DFT results

rev-vdW-DF2//r2SCAN+rVV10 predicts that hydroxylated rutile SnO2(110), with 4.7 terminal OH and 4.7 bridging OH per nm², after adsorbing 3.1 HF per nm² (1.29 nm² cell) (remark: sensitive to the slab's thickness) has a vacuum level shift relative to the unmodified surface, referenced to the electrostatic potential deep in the slab of -0.09 eV.
HSE06 ΔSCF on r2SCAN+rVV10 geometries gives a Hf atom (in C9H17HfN2; bonded to 2 N and 5 C, and to 3 O of the surface) of the adsorbed product of the step HfCp(NMe2)3 → Hf(C5H5)(NMe2)2* + NMe2* on clean (-111)-oriented monoclinic HfO₂ surface (adsorption density 0.76 nm⁻²) (remark: its lab check passed, but had no case like this; its calibration, in a metal, may not carry over; the product may have lower forms; less sure for a transition metal in a compound) a Hf 4f7/2 binding energy (referenced to the vacuum level of the adsorbate-free surface, calibrated to one measured line) of 21.60 eV.
r2SCAN+rVV10 predicts that the reaction O-H* + BCl3 → O-BCl2* + HCl on methylated a-SiO₂ slab modeling SiOCH, bearing 2.8 Si-CH₃ groups and 1.4 OH groups per nm² (A = 1.45 nm² per cell) (remark: this method missed its lab check on barriers; one patch of a glass that a learned potential made; the slab may have a lower form) has a barrier height measured from the adsorbed state of 0.60 eV and a transition-state energy relative to the separated reactants of 0.14 eV.
HSE06 on r2SCAN geometries predicts that a Zn atom (bonded to 4 O; to 5 O without the defect; 2.49 Å from the defect) at an O vacancy holding one H (charge +1; as H on metal; the missing O was bonded to 2 In and 2 Zn; nearest metals Zn at 1.9 Å, In at 2.0 Å, In at 2.4 Å, Zn at 2.5 Å and Zn at 3.8 Å) in InGaZnO₄ (amorphous) (remark: such values missed their lab check; a learned potential made the glass) has a ⁶⁷Zn C_Q of -33.8 MHz.